DFT results

According to HSE06 on r²SCAN geometries, N interstitial at the perfect screw dislocation in Si (silicon) (space group Fd-3m) (Burgers vector 1/2⟨110⟩, line along ⟨110⟩, core structure: glide set, reconstructed with a double period, one defect per 15.4 Å of line) (remark: the same calculation in r2SCAN missed its lab check) has a binding energy to the dislocation in charge state 0 (positive = attractive) of 1.95 eV, a binding energy to the dislocation in charge state +1 (positive = attractive) of 1.78 eV and a binding energy to the dislocation in charge state -1 (positive = attractive) of 2.05 eV.